Calculated properties

We ran HSE06@PBE on SnCSi<sub>2</sub>O<sub>8</sub> in #156 (at 1.5 GPa) and found that its calculated minimum direct energy gap is 4.806 eV.

When Ba<sub>3</sub>ZnP<sub>2</sub>S in #123 is calculated with PBE+D3(BJ), the lowest optical-branch frequency at the BZ center (negative for an imaginary mode) is 24.14 cm-1.